Simulation summary

LDA gives a neutral Si vacancy (site 2 of 2) in Ge2Si (P3m1) (24-atom cell) a net spin magnetic moment per cell of 0.000 μ_B and a highest spin moment of any atom of 0.000 μ_B.
HSE gives a neutral Pt-on-Ti antisite in TiPtSi (I-4m2) (under -0.8% of biaxial strain in the (001) plane (on the ordered crystal's own axes), 24-atom cell) (remark: doubtful) a net spin magnetic moment per cell of 2 μ_B and a highest spin moment of any atom of 0.525 μ_B.
LDA predicts that neutral Mo on the Se site (Mo_Se) (site 3 of 3) in ordered MoS1.25Se0.75 (P3m1, trigonal) (36-atom supercell) (remark: doubtful: the moment doesn't fit the electron count, so bands are partly filled on this k-mesh) has a net spin magnetic moment per cell of 1.891 μ_B and a highest spin moment of any atom of 1.350 μ_B.
PBE0 gives a neutral P vacancy (next to 3 Al and 1 In) in InAl2P3 (P3m1) (under -2.4% of biaxial strain in the (0001) plane ({111} on the underlying cubic axes), 24-atom cell) (remark: doubtful) a net spin magnetic moment per cell of 0.500 μ_B and a highest spin moment of any atom of 0.034 μ_B.
GGA-PBEsol predicts that a substitutional Hg impurity at the Ga site (Hg_Ga) in GaAlO3 (R-3, rhombohedral) (substituted fraction x = 1/8) has a net spin magnetic moment per cell of 1 μ_B and a highest spin moment of any atom of 0.183 μ_B.
PBEsol+D3 predicts that a neutral Mg vacancy (V_Mg) in MgSiO3 perovskite (40-atom supercell) has a net spin magnetic moment per cell of 2 μ_B and a highest spin moment of any atom of 0.274 μ_B.
LDA predicts that a neutral P interstitial in InAl3P4 (P3m1) (32-atom cell) (remark: doubtful) has a net spin magnetic moment per cell of 0.097 μ_B and a highest spin moment of any atom of 0.032 μ_B.
BLYP gives neutral Sb on the Te site (Sb_Te) (site 3 of 6) in a sheet of BiSb3Te6 (20-atom supercell) (remark: doubtful) a net spin magnetic moment per cell of 0.295 μ_B and a highest spin moment of any atom of 0.031 μ_B.
PBE+D3(BJ) gives Nb substituting for V in WVS2Te2 (P-6m2) (1 in 4) a net spin magnetic moment per cell of 0.024 μ_B and a highest spin moment of any atom of 0.005 μ_B.
r²SCAN predicts that a neutral Al vacancy (V_Al) (site 2 of 2) in Al3BN4 (P-42m, tetragonal) (biaxial ε_∥ = +2.4% on (001), 32 atoms/cell) has a net spin magnetic moment per cell of 3 μ_B and a highest spin moment of any atom of 0.469 μ_B.
PBE+rVV10L+U predicts that a neutral vanadium vacancy (Vac_V) in CoV2O6 (C2/m, monoclinic) (27-atom supercell) has a net spin magnetic moment per cell of 12 μ_B and a highest spin moment of any atom of 3.151 μ_B.
LDA gives a substitutional N impurity at the O site (N_O) in ZrO2 (P4_2/nmc, tetragonal) (6.25% N-doped) a net spin magnetic moment per cell of 1 μ_B and a highest spin moment of any atom of 0.663 μ_B.
GGA-PBE predicts that a neutral Ta vacancy (V_Ta) in ferroelectric LiTaO3 (40-atom supercell) (remark: doubtful: the moment doesn't fit the electron count, so bands are partly filled on this k-mesh) has a net spin magnetic moment per cell of 1.524 μ_B and a highest spin moment of any atom of 0.453 μ_B.
r²SCAN predicts that a substitutional P impurity at the S site (P_S) (site 1 of 3) in La3AgSiS7 (P6_3, hexagonal) (7.14% P-doped) has a net spin magnetic moment per cell of 1 μ_B and a highest spin moment of any atom of 0.264 μ_B.
GGA-PBE gives a substitutional Mg impurity at the Al site (Mg_Al) in delafossite AgAlO2 (R-3m, rhombohedral) (substituted fraction x = 1/7) a net spin magnetic moment per cell of 0.999 μ_B and a highest spin moment of any atom of 0.080 μ_B.
r²SCAN gives a neutral N interstitial (N_i) in MnTe (Cmc2_1, orthorhombic) (32-atom supercell) a net spin magnetic moment per cell of 1 μ_B and a highest spin moment of any atom of 4.297 μ_B.